{"formula": "[VO₂F₃]²⁻ anion in water", "case": "trigonal bipyramidal, singlet", "xc": "B3LYP-D4/C-PCM with 12 explicit outer waters", "mean bond length from V to F [Å]": 1.913, "mean bond length from V to oxo [Å]": 1.627, "number of hydrogen bonds donated to the outer waters": 0.00, "number of hydrogen bonds accepted from the outer waters": 8}